HSE run on NaP3Zn4 (space group R-3m) finished: calculated band-gap energy = 1.2 eV
r2SCAN+rVV10 run on GeO2 (germania) (space group Ama2) finished: density = 3.66 g/cm3, cohesive energy (E_coh) = 5.01 eV per atom; vs measured: GeO2 (amorphous, vitreous): density = 3.637 g/cm³ (298 K); GeO2 (phase not stated): cohesive energy = 4.928 eV per atom (atomization energy per formula unit)
r²SCAN run on AlCu3Li2 (space group P-62m) finished: net magnetic moment μ = 0.0 μB per atom
HSE run on PbS4Sr3 (space group Pm-3m) finished: atomic volume = 27 Å^3/atom
r²SCAN run on Rb2PbF4 (space group I4/mmm) finished: ε∞ = 2.40
r2SCAN+rVV10 run on H5MoO9TeTl3 (space group P1) finished: atomic volume = 14 Å^3/atom
r²SCAN run on Sm2Zr2O7 (space group Fd-3m) (remark: 4f moments left out) finished: net magnetic moment μ = 0.0 μB per atom
linear response in PBEsol run on AlCuLi2 (space group F-43m) finished: λep = 0.34